First-principles data

With r²SCAN, we obtain for C3Mo2W (Cm) an electron-phonon coupling constant λ of 0.178 and an electrons' mean free path at 300 K of 22.00 nm.